Simulation summary

*CH2C(O)CHC(CH)O → *CH2C(O)CHC(C)O + *H over Rh(211) by harmonic transition-state theory on optB88-vdW//rev-vdW-DF2 (remark: the same calculation in rev-vdW-DF2 missed its lab check on barriers) -> log10 k_fwd (s⁻¹) at 200 °C 7.2, log10 k_fwd (s⁻¹) at 300 °C 8.3, log10 k_fwd (s⁻¹) at 400 °C 9.1, log10(k_rev/s⁻¹) at 300 °C, per site at unit coverages 5.3
Mo(NH2)Cl(ad) → Mo(NH2)(ad) + Cl(ad) on β-Mo2N(001) (Mo/N-terminated) by harmonic transition-state theory on optB88-vdW//rev-vdW-DF2 (remark: the same calculation in rev-vdW-DF2 missed its lab check on barriers; the program warned about an electronic state) -> log10 k_fwd (s⁻¹) at 200 °C 4.8, log10 k_fwd (s⁻¹) at 300 °C 6.2, log10 k_fwd (s⁻¹) at 400 °C 7.2
*CH4 → *CH3 + *H over Co(0001) by harmonic transition-state theory on optB88-vdW//rev-vdW-DF2 (remark: the same calculation in rev-vdW-DF2 missed its lab check on barriers) -> log10 k_fwd (s⁻¹) at 200 °C 2.0, log10 k_fwd (s⁻¹) at 300 °C 3.6, log10 k_fwd (s⁻¹) at 400 °C 4.7, log10(k_rev/s⁻¹) at 300 °C, per site at unit coverages 5.2, log10 γ at 300 °C, γ = reaction probability per gas-surface collision -7.5
formation of cyclo[CH2CHCHCH2CHCHCHCH]* and H* from cyclo[CH2CH2CHCHCH2CHCHCH]* on the Cu(111) facet by harmonic transition-state theory on r2SCAN+rVV10//rev-vdW-DF2 (remark: the same calculation in rev-vdW-DF2 missed its lab check on barriers) -> log10 k_fwd (s⁻¹) at 200 °C 6.7, log10 k_fwd (s⁻¹) at 300 °C 7.8, log10 k_fwd (s⁻¹) at 400 °C 8.6, log10(k_rev/s⁻¹) at 300 °C, per site at unit coverages 7.6
formation of Ti(CH3C(CH2)CH3)(CH3)Cl2* and H* from Ti(CH3CH(CH2)CH3)(CH3)Cl2* on the Al-terminated (110) facet of Al3Ti by harmonic transition-state theory on optB88-vdW//rev-vdW-DF2 (remark: the same calculation in rev-vdW-DF2 missed its lab check on barriers; further bonds break past the saddle) -> log10 k_fwd (s⁻¹) at 200 °C 4.4, log10 k_fwd (s⁻¹) at 300 °C 5.9, log10 k_fwd (s⁻¹) at 400 °C 7.0, log10(k_rev/s⁻¹) at 300 °C, per site at unit coverages 9.0
reaction Ti(CH3CH(CH3)O)(NH)* → Ti(CH3CH(CH3)O)* + NH* on N/Ti-terminated TiN(100) by harmonic transition-state theory on RPBE//rev-vdW-DF2 -> log10 k_fwd (s⁻¹) at 200 °C -12.0, log10 k_fwd (s⁻¹) at 300 °C -7.5, log10 k_fwd (s⁻¹) at 400 °C -4.4, log10(k_rev/s⁻¹) at 300 °C, per site at unit coverages 11.8
*CH3CHC → *CH2CHC + *H over Mo(110) by harmonic transition-state theory on rev-vdW-DF2 (remark: this method missed its lab check on barriers) -> log10 k_fwd (s⁻¹) at 200 °C 10.3, log10 k_fwd (s⁻¹) at 300 °C 10.7, log10 k_fwd (s⁻¹) at 400 °C 11.0, log10(k_rev/s⁻¹) at 300 °C, per site at unit coverages 5.6
the reaction HCl* → Cl* + H* on Si-terminated C54-TiSi2(111) precovered with 8.8 Si per nm², 1.36 nm² cell by harmonic transition-state theory on optB88-vdW//rev-vdW-DF2 (remark: the same calculation in rev-vdW-DF2 missed its lab check on clean surfaces' barriers) -> log10 k_fwd (s⁻¹) at 200 °C 9.0, log10 k_fwd (s⁻¹) at 300 °C 9.5, log10 k_fwd (s⁻¹) at 400 °C 9.8, log10(k_rev/s⁻¹) at 300 °C, per site at unit coverages 2.3, log10 γ at 300 °C, γ = reaction probability per gas-surface collision -2.4